DFT results

formula & space group & system & theory & remark & result \\
\hline
isolated Mg atom on defective free-standing ML GaS (one V_S, upper face) & - & - & r2SCAN+rVV10 & this method missed its lab check; a lower state that displaces an atom of the sheet isn't counted & E_sheet + E_free atom − E_sheet+atom at the most stable site 1.05 eV; energy change on moving one Mg atom from the bulk to its most stable site 0.76 eV; relative energy of the deepest site (zero: adatom on pristine sheet) -0.92 eV \\
one Mn atom on free-standing monolayer h-BN with a four-atom hole (one N and its three neighbours) whose 6 rim atoms each carry one H & - & - & RPBE on r2SCAN+rVV10 geometries & the same calculation in r2SCAN+rVV10 missed its lab check & E_sheet + E_free atom − E_sheet+atom at the most stable site -0.07 eV; transition-state energy for penetration relative to the free atom 1.38 eV; relative energy of the deepest site (zero: adatom on pristine sheet) -0.01 eV; energy of the penetration transition state referenced to the adatom on the pristine sheet 1.30 eV \\
one Ni atom on free-standing graphene with a single C vacancy whose 3 rim atoms are replaced by N & - & - & HSE06+rVV10 on r2SCAN+rVV10 geometries & the same calculation in r2SCAN+rVV10 missed its lab check & E_sheet + E_free atom − E_sheet+atom at the most stable site 4.47 eV; transition-state energy for penetration relative to the free atom -3.00 eV; relative energy of the deepest site (zero: adatom on pristine sheet) -3.90 eV; energy of the penetration transition state referenced to the adatom on the pristine sheet -2.43 eV \\
copper & Fm3̄m & Ru_Cu-B_i pair, 108-atom host supercell & PBEsol on rescaled r2SCAN geometries & not checked against measurements; the lone B has another site of nearly the same energy & Eb of the most stable configuration found (Eb > 0 for attraction) 0.821 eV \\